DFT results

At the MACE-MPA-0+D3(BJ) (machine-learned potential) level, ordered Rb2Se0.5Te0.5 in R-3m shows a Voigt–Reuss–Hill shear modulus of 6.88 GPa, a modulus of elasticity (Hill average) of 17.82 GPa, an elastic constant C11 of 28.24 GPa, an elastic constant C12 of 12.29 GPa, an elastic constant C13 of 9.10 GPa and an elastic constant C33 of 17.78 GPa.

At the r2SCAN level, the titanium niobium cobalt silicide Ti3NbCo4Si4 in Pm shows a ΔHf of -0.28 eV atom⁻¹.

According to r2SCAN, O substituting for N in LaIrSiN in P4/nmm (1 in 8) has an electronic density of states near the Fermi level (within about 0.4 eV) of 0.291 states/eV per atom.

According to HSE06, Mo substituting for Mg in ilmenite-type MgGeO3 (1 out of 8) (remark: doubtful: it includes the strain energy of another functional's geometry) has a substitution energy E_sub of 5.96 eV.

According to r2SCAN, S substituting for Te in AgInSeTe in R3m (1 out of 7) has an electronic density of states near the Fermi level (within about 0.4 eV) of 0.233 states/eV per atom.

According to r2SCAN+SOC, a (001)-oriented surface of Ta3Al intermetallic in Cmcm (slab thickness = 9.3 Å) has an electronic density of states near the Fermi level (within about 0.2 eV) of 0.744 states/eV per atom.

According to HSE06, a (10-10)-oriented surface of hafnium gold arsenide Hf6AuAs2 in P-62m (slab thickness = 19.3 Å) (remark: doubtful: it includes the strain energy of another functional's geometry) has a surface energy per unit area of 1.74 J/m2.

At the HSE06 level, a film with its surfaces parallel to the (110) planes of La3RhAu intermetallic (about 12 Å thick, orientation given in the ordered crystal's axes, with lutetium in place of the outermost lanthanum) shows a calculated E_gap of 0.00 eV.

According to PBEsol, a neutral Co monovacancy in Zr2Co2Au intermetallic in P4/mbm (30-atom supercell) has a mean outward relaxation of the nearest neighbours around the defect of -0.026 Å and a largest atomic shift in the host crystal of 0.127 Å.

At the HSE06 level, neutral antisite Sn on the Se sublattice (next to 1 Sn and 2 Te) in a sheet of Sn2TeSe6 (27-atom supercell) (remark: doubtful) shows a conduction band minimum below the vacuum level of 4.70 eV.

According to r2SCAN, the (110) surface of Ca2Pd2In3 in C2/m (8.0 Å film) (remark: doubtful) has an electronic density of states near the Fermi level (within about 0.2 eV) of 0.484 states/eV per atom.

At the HSE06 level, Pd3PtAu2Zn2 in I4mm (remark: doubtful: it includes the strain energy of another functional's geometry) shows an alloy formation enthalpy from the P4/mmm parent compounds Pd2AuZn and Pt2AuZn of -3.337 meV atom⁻¹.

At the PET-OMAD-S (machine-learned potential) level, AgZnGa in I4mm shows a lowest zone-centre optic mode frequency (negative when imaginary) of 104.8 1/cm.

According to HSE06+D3(BJ), As substituting for Se (6-fold site) in Sb2SeTe2 in P-1 (1 out of 6) (remark: doubtful: it includes the strain energy of another functional's geometry) has a substitution energy E_sub of 1.04 eV.

At the LDA level, NaHClBr in Cm shows a mh* (harmonic average over directions) of 1.750 m_e.

At the SG4 level, the (010) surface of Pb4SnSe4Te in Cm (8.7 Å film) shows a conduction band minimum below the vacuum level of 3.47 eV.